GFN1-xTB (tight binding) gives anti-rutile dititanium nitride (+2.4% [110] uniaxial strain, lateral dimensions fixed) an E_strain of 5.043 meV atom⁻¹ and a tension-positive uniaxial stress of 4.978 GPa. CHGNet 0.3.0 (machine-learned potential) gives elemental silver (Ag) (+1.5% (001) biaxial strain) an E_strain of 1.375 meV atom⁻¹ and a mean in-plane stress σ_∥ (positive = tensile) of 0.743 GPa. Stillinger-Weber (force field) gives greenockite (cadmium(II) sulfide) (biaxially strained by +1.5% in the (0001) plane, cell otherwise fixed) an E_strain of 5.218 meV atom⁻¹ and a mean in-plane stress σ_∥ (positive = tensile) of 2.183 GPa. r²SCAN gives cubic rubidium sulphide (+2.25% [001] uniaxial strain, lateral dimensions fixed) an E_strain of 1.730 meV atom⁻¹ and a tension-positive uniaxial stress of 0.660 GPa.